DFT results

Within DFT (r2SCAN), migration of the H interstitial in Al in Fm-3m, #225 (highest saddle point along the three-dimensional migration path, H with 3 Al in its first coordination shell) is found to have a H Bader charge of -1.14 e and a H Bader volume of 7.8 Å3.

Within optB88-vdW//r2SCAN+rVV10, the reaction [C6H6N]* + Hf(NMe2)4 → NMe2* + [C6H6N]Hf(NMe2)3 (Hf(NMe2)4 = tetrakis(dimethylamido)hafnium) at a full inhibitor layer of aniline (bound by aniline + OH* → C6H6N* + H2O; 4.3 per nm²), less one molecule per cell, on OH-terminated amorphous InGaZnO4 (6.9 OH nm⁻²) (A = 1.16 nm² per cell) (remark: not checked against measurements; may be too low, as electrons probably enter the slab's coarsely sampled conduction band; one patch of a glass that a learned potential made; the slab has a lower form) is found to have an energy of the transition state with respect to the separated reactants of 1.36 eV, a surface reaction barrier starting from the adsorbed state of 2.53 eV, a reaction energy from the separated reactants to the adsorbed products of -0.18 eV and a reaction energy from the separated reactants to the separated products of 0.45 eV.

Within r2SCAN on r2SCAN+rVV10 geometries, a surface Cu atom (bonded to 9 Cu, and to I of the adsorbate; level with the adsorbate-free surface's top heavy atom; one of 3 alike) beside reacted HI (split into I (on Cu) and H (on Cu)) on clean Cu(111) surface (surface coverage 1.14 nm⁻²) (remark: other products may be lower) is found to have a Q_Bader of Cu (ground state) of 0.06 e and a final-state Bader charge of Cu, including the core-hole charge of 0.56 e.

Within transition-state theory on rev-vdW-DF2//r2SCAN+rVV10, the reaction SbH3(g) → SbH2* + H* (dissociative adsorption) at the two atoms of one dimer (bare Si and bare Si) on adsorbate-free Si(001)-(2×1) (A = 2.36 nm² per surface cell) (remark: r2SCAN+rVV10 missed its lab check on barriers; a lower path may exist) is found to have a common logarithm of the barrier-crossing frequency per free site, in s⁻¹, from the gas at 1 Torr and 400 °C of 4.3, a common logarithm of the barrier-crossing frequency per free site, in s⁻¹, from the gas at 1 Torr and 600 °C of 3.9, a common logarithm of the barrier-crossing frequency per free site, in s⁻¹, from the gas at 1 Torr and 800 °C of 3.7, a common logarithm of the barrier-crossing frequency per free site, in s⁻¹, from the gas at 1 Torr and 1000 °C of 3.6, a log₁₀ of the first-order rate constant for reaction from the adsorbed state, in s⁻¹, at 400 °C of 9.2 and a log₁₀ of the first-order rate constant for reaction from the adsorbed state, in s⁻¹, at 600 °C of 10.0.

An F atom (bonded to Si of the surface) of reacted NF3 (split into CH3F2N (with CH3 from the slab, with no bond to the surface) and F (on Si)) on amorphous SiO2 with 4.1 Si-CH3 per nm² (coverage 0.69 per nm²) was studied in PBEsol ΔSCF on r2SCAN+rVV10 geometries (remark: not checked against measurements; one small patch, and a learned potential made the glass; other products may be lower), where its F 1s core-level shift with respect to N-bound F in gaseous NF3 equals -2.95 eV.

Within r2SCAN+rVV10, a 5-atom Ti cluster on monolayer WS2 (remark: this method missed its lab check; reactions weren't searched for, so a lower one may exist) is found to have an energy of the surface-bond-breaking configuration relative to the lowest-energy intact configuration of -1.81 eV.

H_i near the a-Al2O3/a-InGaZn4O7 interface (within amorphous Al2O3, 1.1 Å off interface 1, attached to 1 O in charge state q = +1, to 1 Ga and 1 Zn in charge state q = -1) was studied in hybrid DFT (HSE06) (remark: one site in one model; its depth differs with its charge), where its M_tot (spin) for charge state -1 equals 0.00 Bohr magnetons, its shortest bond length of the H atom, to Zn, charge state -1 equals 1.607 Å and its partial charge of the hydrogen atom from intrinsic atomic orbitals, charge state -1 equals -0.45 e.

Random substitution of zirconium by aluminum in Al3Zr in I4/mmm, #139 (D023 phase, concentration of 48% on the Zr sublattice, or 12.0 per 100 total lattice sites) was studied in DFT (PBEsol), where its mass per unit volume equals 3.48 g/cm^3 and its volume change relative to the perfect crystal with the same number of lattice sites (uncertainty at least 0.5 percentage points) equals -1.2 %.

Within DFT (PBEsol), Cu diffusion along the (21-31) twin boundary in hcp Ru (remark: the same calculation in r2SCAN missed its lab check) is found to have a ΔE_seg (reference: most stable solute site in bulk Ru, negative = segregation favored) of -0.74 eV.

A surface O atom (bonded to H and 2 Hf, and to Mo of the adsorbate; donating an H bond to O; 1.3 Å below the adsorbate-free surface's top heavy atom) beside the adsorbed product of the step N-H* + MoO2Cl2 → N-MoO2Cl* + HCl on aminated monoclinic HfO2(001) slab with 3.8 NH2 and 3.8 OH per nm², both in bridge sites (surface coverage 0.95 nm⁻²) was studied in r2SCAN ΔSCF on r2SCAN+rVV10 geometries (remark: its lab check passed, but had no case like this; the surface is metastable, as it has a lower form; the product may have lower forms), where its O 1s binding energy (referenced to the vacuum level of the adsorbate-free surface, calibrated to one measured line) equals 536.12 eV, its ΔEB(O 1s) relative to the substrate line equals 1.41 eV, its O 1s CLS in the initial-state approximation, relative to the substrate peak equals 0.60 eV and its final-state contribution to the O 1s core-level shift relative to the substrate peak equals 0.81 eV.

Within r2SCAN+rVV10, a free-standing (111) film of 5 cation layers cut from polar orthorhombic (Pca21) Hf0.5Zr0.5O2 (polar axis c, Hf and Zr in alternate planes, at +3% biaxial strain, with 1 × (OH⁻ added on the positive face and H⁺ added on the negative face) per 48 Å² cell) (remark: not checked against measurements) is found to have a d_avg(OH–cation) for 2-fold coordination at the negative polar surface of 2.23 Å and an average net Bader charge of 2-fold cation-coordinated OH at the negative polar surface of -0.72 e.

Within ωB97X-D3(BJ), gaseous FeF(CO)3⁺ (quintet, cation of: tricarbonylfluoroiron) is found to have a net Hirshfeld charge on the Fe atom of 0.48 e, a net Hirshfeld charge on the F atom of -0.25 e, a Hirshfeld q_min(CO ligand) of 0.24 e, a most positive Hirshfeld charge on a single CO ligand of 0.27 e, a spin population (Hirshfeld) of the iron atom of 3.57 and a spin population (Hirshfeld) of the fluorine atom of 0.26.

Gd,F-codoped polar orthorhombic ZrO2 (Pca2₁) with Gd on 12.5% of cation sites and F on 6.25% of anion sites (zero external stress, random alloy modelled by one Zr28Gd4O60F4 SQS) was studied in r2SCAN+rVV10, where its mean Bader net atomic charge on gadolinium equals 2.22 e, its mean Bader net atomic charge on zirconium equals 2.69 e, its mean Bader net atomic charge on oxygen equals -1.35 e and its mean Bader net atomic charge on fluorine equals -0.82 e.

Within DFT (r2SCAN), an O atom (bonded to 1 Ga and 2 Zn; 3.99 Å from the defect) at an O vacancy (charge 0; the missing O was bonded to 1 In and 3 Zn; nearest metals Zn at 1.5 Å, Zn at 1.7 Å, In at 1.9 Å, Zn at 2.5 Å and Zn at 3.6 Å) in amorphous phase of In-Ga-Zn-O with 1:1:4 cation stoichiometry (remark: not checked against measurements; a learned potential made the glass; with the core hole its sign may differ) is found to have an initial-state O 1s binding energy relative to the average for oxygen in the defect-free film of -0.50 eV and an O 1s binding energy shift in the initial-state approximation, relative to the same atom without the defect of -0.02 eV.

Within a collision-limit estimate on ωB97M-V//PBE0-D3(BJ), the gas-phase reaction TiMeCl3 → TiCl3 + Me (remark: not checked against measurements) is found to have a log10 of an upper bound on the high-pressure rate constant in s⁻¹ at 200 °C of -4.9, a log10 of an upper bound on the high-pressure rate constant in s⁻¹ at 300 °C of -1.0 and a log10 of an upper bound on the high-pressure rate constant in s⁻¹ at 400 °C of 1.8.

The reaction O-[C5H13O2Si]* + Ru(EtCp)2 → O-Ru(EtCp)* + [C5H13O2Si]EtCp (Ru(EtCp)2 = bis(ethylcyclopentadienyl)ruthenium) at a full inhibitor layer of trimethoxy(propyl)silane (bound by Si(nPr)(OMe)3 + H* → SiC5H13O2* + CH4O; 1.6 per nm²) on OH-terminated amorphous Ta2O5 (4.7 OH nm⁻²) (A = 1.27 nm² per cell) was studied in rev-vdW-DF2//r2SCAN+rVV10 (remark: not checked against measurements; one patch of a glass that a learned potential made; the slab has a lower form), where its reaction energy from the separated reactants to the separated products equals 4.05 eV.

Within HISS, a substitutional Au impurity at the Ga site in zinc-blende GaP (spin-polarized, total moment 2 μB at charge state 0 and 1 μB at charge state -1) (remark: the spin is unsure) is found to have a mass-weighted structural difference ΔQ = (Σ mi ΔR_i²)^½ between charge states 0 and -1 of 2.41 amu^½ Å and a largest atom displacement on changing charge state, 0/-1 of 0.11 Å.

Within DFT (PBEsol), W on Ir's site at the 1/2⟨110⟩ 60° dislocation in Ir in Fm-3m (Burgers vector 1/2⟨110⟩, line along ⟨110⟩, glide plane (111), one defect per 8.1 Å of line) (remark: the same calculation in r2SCAN missed its lab check in other metals) is found to have a binding energy to the dislocation (positive = attractive) of 0.32 eV.

Within r2SCAN-D4//ωB97X-D3(BJ), the gas-phase dissociative ionization e⁻ + MoO2Cl(OiPr) → MoOCl(OiPr)⁺ + O + 2 e⁻ (remark: not checked against measurements) is found to have a 0 K thermochemical threshold energy of 14.37 eV.

Within r2SCAN ΔSCF on r2SCAN+rVV10 geometries, a surface Si atom (bonded to 4 Ni and Si, and to N of the adsorbate; level with the adsorbate-free surface's top heavy atom) beside intact adsorbed pyridine on NiSi(010) (clean surface, Pnma indexing, b = shortest axis) (surface coverage 0.89 nm⁻²) (remark: its lab check passed, but had no case like this; the thin slab distorts; the surface is metastable, as it has a lower form) is found to have a Si 2p3/2 core-level binding energy relative to EF (calibrated against one experimental peak) of 99.76 eV, a ΔEB(Si 2p3/2) relative to the substrate line of 0.19 eV, a Si 2p3/2 CLS in the initial-state approximation, relative to the substrate peak of 0.06 eV and a final-state contribution to the Si 2p3/2 core-level shift relative to the substrate peak of 0.13 eV.

Pd on Si's site in beta-Si3N4 in P63/m (in its lowest form at each charge) was studied in DFT (r2SCAN) (remark: the spin is unsure; not checked against measurements), where its acceptor ionization energy (0/-1) equals 1.07 eV, its rate of change with pressure of ET − EV for the (0/-1) level equals 23 meV/GPa and its pressure coefficient of the (0/-1) transition level relative to the conduction band, as depth below the CBM equals -9 meV/GPa.

the gas-phase reaction Ni(CO)3(thf) → Ni(CO)2(thf) + CO (thf: tetrahydrofuran) was studied in CCSD(T)//PBE0-D3(BJ), where its BDE_298 equals 114.2 kJ/mol.

Within PBE0-D3(BJ)//ωB97X-D3(BJ), the gas-phase dissociative electron attachment e⁻ + Sb(vinyl)Cl2 → Sb(vinyl)Cl + Cl⁻ (remark: not checked against measurements) is found to have a 0 K thermochemical threshold energy of -0.19 eV.

gaseous Ba(EtCp)2 was studied in PBE0-D3(BJ), where its dipole moment equals 4.07 D, its E_HOMO equals -5.57 eV, its calculated HOMO–LUMO gap equals 4.69 eV, its zero-point correction equals 729.4 kJ/mol, its standard molar entropy at 298 K equals 536 J/(mol K) and its harmonic ν̃ of the most intense IR band equals 761 cm-1.